Calculated properties

| compound | system | theory | remark | Ta 4f7/2 core-level binding energy (CLBE, Fermi-level reference, aligned to one measured peak) [eV] |
|---|---|---|---|---|
| bare cubic TaN(100), distorted | surface Ta atom (bonded to 5 N, and to Xe of the adsorbate; 0.7 Å below the adsorbate-free surface's top heavy atom) beside reacted XeF2 (split into Xe (on Ta) and 2 × F (on Ta)), coverage 0.65 per nm² | r2SCAN ΔSCF on r2SCAN+rVV10 geometries | its lab check passed, but had no case like this; the thin slab distorts; the surface is metastable, as it has a lower form; the slab is probably too thin, so it may be 0.4 eV off; its calibration, in a metal, may not carry over; other products may be lower | 23.99 |